DFT results

Calculations on AlIn2NP2 (space group Pm, monoclinic) with r2SCAN meta-GGA yield a nearest-neighbor distance averaged over In atoms of 2.286 Å and a nearest-neighbor distance averaged over Al atoms of 2.003 Å.

With DFT (PBE), we obtain for Al3InGa2Te4S4 (space group Pm) a nearest-neighbor distance averaged over In atoms of 2.770 Å and a nearest-neighbor distance averaged over Al atoms of 2.503 Å.